With GGA-PBEsol, we obtain for rhombohedral Cu2La2SO3 in No. 166 (remark: doubtful) a harmonic average of the effective mass of holes over crystal directions of 2.087 m₀.